Calculated properties

When a (100) slab of In3Al2P2As3 (No. 44) (6.2 Å thick film) is calculated with PBEsol, the specific surface energy is 0.74 J/m². We ran PBEsol on KAg3ZrSe4 (No. 215) and found that its formation energy per atom is -0.70 eV/atom. When a (10-10) slab of Ca2Cu4SiGe (No. 164) (10.6 Å thick film) is calculated with r2SCAN, the mean nearest-neighbour (NN) spacing is 2.510 angstrom, the film thickness t from the outermost nuclear positions is 9.258 angstrom and the minimum distance between any two atoms is 2.336 angstrom. When AgCd2AlTe4 (No. 121) is calculated with r2SCAN, the lattice parameter along the a axis is 6.471 angstrom and the lattice parameter c is 12.59 angstrom. When SrCaMg2Ag4 (No. 25) is calculated with r2SCAN, the volume is 24.4 Å³/atom. When Pb substituting for Na (4-fold site) in Na2Ga2O2SSe (Pm) (1 in 8) is calculated with WC, the calculated largest eigenvalue gap in the neighborhood of the Fermi level is 1.783 eV and the calculated electronic gap between occupied and empty levels is 0.132 eV. We ran TM on a Lu-on-Y substitution (next to 3 Ge and 3 Te) in Y8PtGe3Te4 (No. 166) (1 of 16 replaced) and found that its electronic DOS in a window of about ±0.4 eV centered on the Fermi energy is 0.413 states/eV per atom. We ran r2SCAN on the (100) surface of In2Ga2S5Se (C2) (18.6 Å film) (remark: doubtful: the cells may differ in a second way, such as a distortion that only some of them made, so their differences needn't come from the stated change) and found that its EA is 5.00 eV. When an Al-on-Ni substitution in TiNiAg (No. 107) (1 of 9 replaced) is calculated with r2SCAN+rVV10, the substitution energy is 0.47 eV. When a neutral Cu interstitial in Mg4NiCu2 (R-3m) (28-atom cell) is calculated with OFR2, the electronic DOS in a window of about ±0.4 eV centered on the Fermi energy is 0.381 states/eV per atom. We ran AM05 on Li substituting for Mg (site 1 of 2) in Mg2PbMnO6 (R3) (1 in 8) and found that its calculated largest eigenvalue gap in the neighborhood of the Fermi level is 0.722 eV and its calculated electronic gap between occupied and empty levels is 0.000 eV. When a Sb-on-Fe substitution in rhombohedral BiFeO3 (1 of 8 replaced) is calculated with HSE06, the calculated largest eigenvalue gap in the neighborhood of the Fermi level is 1.298 eV, the net spin magnetisation per cell is 3 μ_B and the largest on-site spin moment is 4.140 μ_B. We ran PBEsol on CaNi4Si2 (P42/mnm) and found that its electronic DOS in a window of about ±0.4 eV centered on the Fermi energy is 0.567 states/eV per atom, its GH is 71.41 GPa, its E_Hill is 185.6 GPa, its elastic stiffness c11 is 202.0 GPa, its elastic stiffness c12 is 114.6 GPa and its elastic stiffness c13 is 131.4 GPa. When a Pb-on-As substitution in La2Ir4AsP3 (No. 115) (1 of 4 replaced) is calculated with r2SCAN, the substitution energy is 2.97 eV. We ran DD-RSH-CAM on Pb6Cd2SeTe7 (No. 6) and found that its calculated largest eigenvalue gap in the neighborhood of the Fermi level is 0.706 eV and its calculated electronic gap between occupied and empty levels is 0.706 eV. When a (10-10) slab of ZrNi2Si (No. 194) (10.2 Å thick film) is calculated with HSE06 (remark: doubtful: it includes the strain energy of another functional's geometry), the specific surface energy is 2.67 J/m². When a neutral vacancy on the Ti sublattice (site 2 of 2) in WTi2IrO8 (No. 35) (24 atoms/cell) is calculated with TPSS, the electronic DOS in a window of about ±0.4 eV centered on the Fermi energy is 0.368 states/eV per atom. When TiZrO (No. 156) is calculated with BEEF-vdW, the volume is 14.4 Å³/atom. When the (110) surface of FeCoPd4 (P4/mmm) (7.6 Å film) is calculated with PBEsol, the work function φ is 4.93 eV. When a (100) slab of ScMn2Al5 (No. 139) (9.8 Å thick film) is calculated with r2SCAN, the net magnetic moment μ is 0.83 μB/atom. We ran HSE06 on NiPdSi (P-62m) and found that its incompressibility is 193 GPa. When HfNb2Si2C5 (Cm) is calculated with HSE06 (remark: doubtful: the average over energy may be far from the value at the Fermi level itself, and can even change the other way), the electronic DOS in a window of about ±0.4 eV centered on the Fermi energy is 0.244 states/eV per atom. When the (100) surface of BaMg2AuZn (I4mm) (6.7 Å film) is calculated with optB88-vdW (remark: doubtful: it includes the strain energy of another functional's geometry), the specific surface energy is 0.76 J/m². We ran PET-OMAD-S (machine-learned potential) on a (11-20) slab of BaSrPt2Ga2 (No. 164) (10.9 Å thick film) and found that its specific surface energy is 0.81 J/m². When the (10-10) surface of Ca3PtAl3Sn2 (P-62m) (18.8 Å film) is calculated with HSE06 (remark: doubtful: it includes the strain energy of another functional's geometry), the specific surface energy is 0.91 J/m². When a (110) slab of ZrCu2Zn (No. 225) (8.7 Å thick film) is calculated with r2SCAN+D3(BJ), the specific surface energy is 2.22 J/m². We ran HSE06@PBE on InAlPSb (No. 8) and found that its calculated energy band gap is 0.95 eV. We ran r2SCAN+D3(BJ) on a P-on-O substitution in Ba2RuInO6 (No. 225) (1 of 18 replaced) (remark: not the ground state) and found that its net spin magnetisation per cell is 8 μ_B and its largest on-site spin moment is 1.734 μ_B. We ran AM05 on CsRbIrClBr5 (No. 44) and found that its electronic DOS in a window of about ±0.4 eV centered on the Fermi energy is 0.676 states/eV per atom. We ran vdW-DF-cx on a neutral vacancy on the Sb sublattice (site 3 of 4) in Bi2Sb4S2Te7 (No. 156) (45 atoms/cell) and found that its calculated largest eigenvalue gap in the neighborhood of the Fermi level is 0.305 eV and its calculated electronic gap between occupied and empty levels is 0.000 eV. We ran rVV10 on a neutral S vacancy (next to 2 Hf and 1 V) in HfVS2Se2 (Cm) (36-atom cell) and found that its electronic DOS in a window of about ±0.4 eV centered on the Fermi energy is 0.457 states/eV per atom, its near-EF spin polarization is 79.76 %, its net spin magnetisation per cell is 8 μ_B and its largest on-site spin moment is 1.463 μ_B. When a Br-on-Te substitution (site 1 of 2) in Cu2Al2STe3 (No. 5) (1 of 12 replaced) is calculated with r2SCAN, the lattice parameter along the a axis is 12.86 angstrom, the b-axis lattice constant is 5.853 angstrom, the lattice parameter c is 5.915 angstrom, the average bond length at the dopant site (4 nearest neighbors) is 2.870 angstrom and the lattice volume change on a per-atom basis is 0.639 %.